formula & space group & case & functional & result \\
\hline
CaAs2O6 & P6_3/mcm, #193 & - & r²SCAN & electron Frohlich coupling 1.93; electron polaron binding 146 meV; electron polaron mass 0.74 m_e; hole Frohlich coupling 5.73; mean longitudinal polar phonon 74 meV \\
D019 MoCo3 & P63/mmc & - & r²SCAN & vibrational free energy (50 K) 39 meV/atom; vibrational free energy (100 K) 37 meV/atom; vibrational free energy (200 K) 24 meV/atom; vibrational free energy (298 K) 2 meV/atom; vibrational free energy (600 K) -111 meV/atom; vibrational free energy (1000 K) -318 meV/atom \\
SrAgSeF & P4/nmm, #129 & holes & r²SCAN with spin–orbit coupling & Seebeck coefficient at 300 K (doping 1e+18 per cm³) 545 μV/K; Seebeck coefficient at 300 K (doping 1e+19 per cm³) 348 μV/K; Seebeck coefficient at 300 K (doping 1e+20 per cm³) 168 μV/K; Seebeck coefficient at 300 K (doping 1e+21 per cm³) 68 μV/K \\
Sr4CaTe5 & I4/mmm & - & r²SCAN+rVV10 & energy above hull 10 meV/atom; cohesive energy 4.26 eV/atom; density 4.73 g/cm³; formation energy with spin-orbit coupling -1.999 eV/atom \\